Pd3Co2 (Cmmm, #65) was studied in HSE06 hybrid DFT, where its volume per atom equals 14.3 Å³/atom. Within OFR2, V2Mo5 (C2/m, #12) is found to have a formation energy per atom of -0.11 eV per atom. NiAl2 (Fm-3m, #225) was studied in r2SCAN meta-GGA, where its formation energy per atom equals -0.46 eV per atom. Within DFT (PBEsol), Pt2Zn (Fd-3m) is found to have a calculated VBM–CBM gap of 0.00 eV. MnFe2Al4 (R-3m, #166) was studied in PBEsol+DMFT, where its largest persistent d-electron local moment in the paramagnet equals 2.919 μB and its maximum instantaneous local moment of a d shell equals 3.181 μB. ScB3N4 (P-43m, #215) was studied in HSE06 hybrid DFT, where its calculated smallest direct gap equals 4.833 eV. Within r2SCAN meta-GGA, rock-salt YN (Fm-3m) (+1.6% biaxial strain in the (110) plane, other dimensions held) (remark: without LO-TO splitting) is found to have a highest-frequency Γ mode without LO–TO splitting of 192 cm⁻¹. Within MACE-MPA-0 (machine-learned potential), Cd2ZnSe3 (P3m1, #156) is found to have a C44 of 12.44 GPa, a Poisson's ratio from the Hill-averaged bulk and shear moduli of 0.345, a polycrystalline longitudinal sound velocity of 3.493 km s⁻¹, an isotropic aggregate VS of 1.700 km s⁻¹ and a Debye temperature (elastic) of 187.3 K. Rh3Pt (I4/mmm, #139) was studied in DFT (PBEsol), where its density of electronic states g(E) within roughly 0.2 eV on either side of the Fermi level equals 1.470 states/eV per atom. Within PBEsol+D3(BJ), LiCd2GaS4 (I-4, #82) ((001) plane strained biaxially by +1.5%) is found to have a directionally averaged hole effective mass (harmonic mean) of 0.528 m_e. TlGaF6 (R-3, #148) was studied in optB88-vdW, where its CBM effective mass equals 0.63 m_e. SiSn (F-43m) was studied in r2SCAN+SOC, where its structural energy difference relative to the P3m1 form equals -7.95 meV/atom. Within HSE06 hybrid DFT, Ba2Sc2O5 (Pbam) (at 6 GPa) is found to have a volume per atom of 14.8 Å³/atom. BaWPO6 (P312, #149) was studied in N12, where its calculated VBM–CBM gap equals 0.00 eV. Within r2SCAN meta-GGA, ScCu2Zn (P4/mmm, #123) is found to have a volume per atom of 14.7 Å³/atom. La2AsSe (Fmmm) was studied in BEEF-vdW, where its calculated VBM–CBM gap equals 0.00 eV.